First-principles data

Formula, System, Theory, Remark, Result
clean Mo(110), "Mo(CO)6 adsorbed on a full inhibitor layer of acetic acid (bound by AcOH → C2H3O* + O* + ½ H2; 3.9 per nm²), 1.54 nm² cell", transition-state theory on rev-vdW-DF2//r2SCAN+rVV10, not checked against measurements; with estimated vibrations, log10 of the rate constant of molecular desorption in s⁻¹ (150 °C) 12.4
"Si(100)-(2×1) with two H per dimer, one on each dimer atom", "MoO2Cl2 adsorbed, 1.18 nm² cell", transition-state theory on HSE06-D3(BJ)//r2SCAN+rVV10, "not checked against measurements; a lower, reacted state exists", log10 of the rate constant of molecular desorption in s⁻¹ (150 °C) 10.2; log10 of the rate constant of molecular desorption in s⁻¹ (250 °C) 11.4; log10 of the rate constant of molecular desorption in s⁻¹ (350 °C) 12.2; log10 of the rate constant of molecular desorption in s⁻¹ (450 °C) 12.8
clean Ru(0001), "tetrakis(dimethylamido)hafnium adsorbed on a full inhibitor layer of 1-octanethiol (bound by OctSH → C8H17S* + ½ H2; 5.7 per nm²), 1.57 nm² cell", transition-state theory on optB88-vdW//r2SCAN+rVV10, not checked against measurements; with estimated vibrations, log10 of the rate constant of molecular desorption in s⁻¹ (150 °C) 12.0
a-HfO2 with a surface OH coverage of 6.7 per nm², "HfCl4 adsorbed on a full inhibitor layer of butanoic acid (bound by nPrCOOH + OH* → C4H7O2* + H2O; 5.0 per nm²), 1.19 nm² cell", transition-state theory on HSE06-D3(BJ)//r2SCAN+rVV10, not checked against measurements; one patch of a glass that a learned potential made; with estimated vibrations, log10 of the rate constant of molecular desorption in s⁻¹ (150 °C) 11.2; log10 of the rate constant of molecular desorption in s⁻¹ (250 °C) 12.3; log10 of the rate constant of molecular desorption in s⁻¹ (350 °C) 12.9
amorphous WO3 with 4.1 OH/nm² (model of the native oxide on W), "MoCl5 adsorbed on a full inhibitor layer of trimethoxy(propyl)silane (bound by Si(nPr)(OMe)3 + H* → SiC5H13O2* + CH4O; 2.0 per nm²), 1.46 nm² cell", transition-state theory on HSE06-D3(BJ)//r2SCAN+rVV10, not checked against measurements; one patch of a glass that a learned potential made; with estimated vibrations, log10 of the rate constant of molecular desorption in s⁻¹ (250 °C) 11.5; log10 of the rate constant of molecular desorption in s⁻¹ (400 °C) 12.6
β-Si3N4(0001) with 6.0 Cl and 6.0 NH per nm², "MoCl5 adsorbed, 1.50 nm² cell", transition-state theory on HSE06-D3(BJ)//r2SCAN+rVV10, not checked against measurements, log10 of the rate constant of molecular desorption in s⁻¹ (150 °C) 11.7; log10 of the rate constant of molecular desorption in s⁻¹ (250 °C) 12.6
"hydroxylated monoclinic ZrO2(-111), with 4.5 bridging OH per nm², carrying the product of O-H* + Mo(NtBu)2(NMe2)2 → O-Mo(NtBu)2(NMe2)* + HNMe2", "H2 adsorbed, 1.33 nm² cell", transition-state theory on rev-vdW-DF2//r2SCAN+rVV10, not checked against measurements, log10 of the rate constant of molecular desorption in s⁻¹ (250 °C) 13.0; log10 of the rate constant of molecular desorption in s⁻¹ (350 °C) 13.0; log10 of the rate constant of molecular desorption in s⁻¹ (450 °C) 13.0
clean Cu(111), "(2,4-dimethylpentadienyl)(ethylcyclopentadienyl)ruthenium adsorbed on a full inhibitor layer of 3-hexyne (bound by hexyne → C6H9* + ½ H2; 2.7 per nm²), 1.48 nm² cell", transition-state theory on r2SCAN+rVV10, not checked against measurements; with estimated vibrations, log10 of the rate constant of molecular desorption in s⁻¹ (150 °C) 12.5
hydroxylated hexagonal La2O3(0001) (10.0 OH/nm²), "MoCl5 adsorbed on a full inhibitor layer of butanethiol (bound by BuSH + OH* → C4H9S* + H2O; 5.8 per nm²), 1.20 nm² cell", transition-state theory on optB88-vdW//r2SCAN+rVV10, "not checked against measurements; the slab has a lower form; the surface has many forms, and lower ones may exist; with estimated vibrations", log10 of the rate constant of molecular desorption in s⁻¹ (250 °C) 11.6; log10 of the rate constant of molecular desorption in s⁻¹ (400 °C) 12.7
bare TiN(100), "H2 adsorbed on a full inhibitor layer of 1,2,4-triazole (bound by triazole → C2H2N3* + ½ H2; 5.6 per nm²), 1.78 nm² cell", transition-state theory on r2SCAN+rVV10, this method missed its lab check on layers' densities and losses, log10 of the rate constant of molecular desorption in s⁻¹ (350 °C) 13.0; log10 of the rate constant of molecular desorption in s⁻¹ (450 °C) 12.9
hydroxylated α-cristobalite SiO2(101) (4.9 single silanols/nm²), "HfCl4 adsorbed on a full inhibitor layer of (dimethylamino)trimethylsilane (bound by SiMe3(NMe2) + H* → SiC3H9* + C2H7N; 2.5 per nm²), 1.63 nm² cell", transition-state theory on ωB97M-V//r2SCAN+rVV10, not checked against measurements; with estimated vibrations, log10 of the rate constant of molecular desorption in s⁻¹ (150 °C) 12.7
"bare cubic TaN(100), distorted", "H2O adsorbed on a full inhibitor layer of butylphosphonic acid (bound by BuPO3H2 → PC4H10O3* + ½ H2; 5.2 per nm²), 1.54 nm² cell", transition-state theory on rev-vdW-DF2//r2SCAN+rVV10, r2SCAN+rVV10 missed its lab check on layers' densities and losses; the ideal slab's distortion is peculiar to this cell; the reference surface relaxed to a lower form, log10 of the rate constant of molecular desorption in s⁻¹ (250 °C) 13.0; log10 of the rate constant of molecular desorption in s⁻¹ (350 °C) 13.0; log10 of the rate constant of molecular desorption in s⁻¹ (450 °C) 12.9
"Ge(100)-(2×1), with one H on each dimer atom", "AsH3 adsorbed, 1.28 nm² cell", transition-state theory on optB88-vdW//r2SCAN+rVV10, not checked against measurements, log10 of the rate constant of molecular desorption in s⁻¹ (150 °C) 12.7; log10 of the rate constant of molecular desorption in s⁻¹ (250 °C) 13.0
Si0.5Ge0.5(100)-(2×1) with the dangling bond of each dimer atom saturated by one H, "tricarbonyl(2,3-dimethylbutadiene)ruthenium adsorbed, 1.22 nm² cell", transition-state theory on r2SCAN+rVV10, not checked against measurements; one random arrangement of the alloy, log10 of the rate constant of molecular desorption in s⁻¹ (150 °C) 12.3
"Cu2O(100), 5.6 bridging OH per nm², as native-oxide model for Cu, with O-MoF5* from MoF6 + O-H* → O-MoF5* + HF", "H2 adsorbed, 1.43 nm² cell", transition-state theory on HSE06-D3(BJ)//r2SCAN+rVV10, not checked against measurements; its electronic state is in doubt; the precursor's own reaction is doubtful, log10 of the rate constant of molecular desorption in s⁻¹ (150 °C) 12.6; log10 of the rate constant of molecular desorption in s⁻¹ (250 °C) 12.6; log10 of the rate constant of molecular desorption in s⁻¹ (350 °C) 12.6; log10 of the rate constant of molecular desorption in s⁻¹ (450 °C) 12.5
clean W(110), "HfCl4 adsorbed on a full inhibitor layer of octylphosphonic acid (bound by OctPO3H2 → PC8H18O3* + ½ H2; 5.4 per nm²), 1.48 nm² cell", transition-state theory on rev-vdW-DF2//r2SCAN+rVV10, not checked against measurements; with estimated vibrations, log10 of the rate constant of molecular desorption in s⁻¹ (150 °C) 12.6
"amorphous TiO2 with 4.1 OH per nm², carrying the product of O-H* + MoOCl4 → O-MoOCl3* + HCl", "H2 adsorbed, 1.46 nm² cell", transition-state theory on HSE06-D3(BJ)//r2SCAN+rVV10, not checked against measurements; one patch of a glass that a learned potential made, log10 of the rate constant of molecular desorption in s⁻¹ (150 °C) 12.5; log10 of the rate constant of molecular desorption in s⁻¹ (250 °C) 12.5; log10 of the rate constant of molecular desorption in s⁻¹ (350 °C) 12.5; log10 of the rate constant of molecular desorption in s⁻¹ (450 °C) 12.5
"AlN(0001), with NH2 on three in four of the top Al atoms and NH3 on the rest, carrying the product of N-H* + Ru(dmpd)2 → N-Ru(dmpd)* + Hdmpd", "H2 adsorbed, 1.00 nm² cell", transition-state theory on HSE06-D3(BJ)//r2SCAN+rVV10, not checked against measurements; the polar slab has an unscreened field; the precursor's own reaction is doubtful; the reference surface relaxed to a lower form, log10 of the rate constant of molecular desorption in s⁻¹ (150 °C) 11.8; log10 of the rate constant of molecular desorption in s⁻¹ (250 °C) 11.8; log10 of the rate constant of molecular desorption in s⁻¹ (350 °C) 11.8; log10 of the rate constant of molecular desorption in s⁻¹ (450 °C) 11.8
"NH2/OH/NH-terminated amorphous Si2N2O (1.7, 3.4 and 3.4 groups/nm², respectively)", "tetrakis(dimethylamido)hafnium adsorbed on a full inhibitor layer of (dimethylamino)trimethylsilane (bound by SiMe3(NMe2) + H* → SiC3H9* + C2H7N; 2.5 per nm²), 1.18 nm² cell", transition-state theory on r2SCAN+rVV10, not checked against measurements; one patch of a glass that a learned potential made; the slab has a lower form; with estimated vibrations, log10 of the rate constant of molecular desorption in s⁻¹ (150 °C) 12.2
pristine C54-TiSi2(001), "H2 adsorbed on a full inhibitor layer of butanethiol (bound by BuSH → C4H9S* + H*; 5.1 per nm²), 1.57 nm² cell", transition-state theory on rev-vdW-DF2//r2SCAN+rVV10, r2SCAN+rVV10 missed its lab check on layers' densities and losses; the slab has a lower form, log10 of the rate constant of molecular desorption in s⁻¹ (150 °C) 12.3; log10 of the rate constant of molecular desorption in s⁻¹ (250 °C) 12.2; log10 of the rate constant of molecular desorption in s⁻¹ (350 °C) 12.1; log10 of the rate constant of molecular desorption in s⁻¹ (450 °C) 12.0
wurtzite CoO(0001) with 5.7 bridging OH per nm² (a model of cobalt's native oxide), "tricarbonyl(trimethylenemethane)ruthenium adsorbed on a full inhibitor layer of butanethiol (bound by BuSH + OH* → C4H9S* + H2O; 5.7 per nm²), less one molecule per cell,, 1.40 nm² cell", transition-state theory on r2SCAN+rVV10, not checked against measurements; with estimated vibrations, log10 of the rate constant of molecular desorption in s⁻¹ (150 °C) 12.8
clean Ir(111), "MoF6 adsorbed, 1.02 nm² cell", transition-state theory on optB88-vdW//r2SCAN+rVV10, not checked against measurements; the adsorbed molecule has a nearly broken bond, log10 of the rate constant of molecular desorption in s⁻¹ (150 °C) 12.6